r²SCAN gives Ba2Mg4GaGe3 (P-4m2) an abs(CQ) for Ga of 52.5 MHz and a maximum gallium nuclear quadrupole resonance (NQR) frequency of 26.3 MHz. r²SCAN+rVV10 gives C7H4CuNS2 (I-4) an abs(CQ) for Cu of 52.9 MHz and a maximum copper nuclear quadrupole resonance (NQR) frequency of 27.6 MHz. r²SCAN predicts that VNi4Pt4 (I4/mmm) has an abs(CQ) for Ni of 2.53 MHz and a maximum nickel nuclear quadrupole resonance (NQR) frequency of 1.40 MHz. r²SCAN gives Cs2Cu3AcF12 (R-3m) an abs(CQ) for Cu of 75.5 MHz, a maximum copper nuclear quadrupole resonance (NQR) frequency of 37.8 MHz, an Ac-site Vzz of 31.3 ×10²¹ V/m² and an Ac-site field-gradient asymmetry parameter of 0.00.